[DFT-HSE06] an O vacancy near the interface of orthorhombic Hf0.5Zr0.5O2(100) on amorphous SiO2, 1.8 Å into the orthorhombic Hf0.5Zr0.5O2 from interface 1, at a site bonded to 2 Hf + 1 Zr (remark: one site in one model; a metastable level; this method missed its lab check; includes rebonding): vertical level above valence band of orthorhombic Hf0.5Zr0.5O2 (charge -2 to -1) = 4.07 eV, Franck-Condon shift in the final state of the -2 → -1 charge transition = 0.96 eV, mass-weighted displacement ΔQ between charge states -1 and -2 = 5.5 amu^½ Å
[CCSD(T)//ωB97X-D3(BJ)] electron-induced dipolar dissociation of gaseous SnFI into I⁻ and SnF⁺ (remark: not checked against measurements): thermodynamic threshold (T = 0 K) = 7.04 eV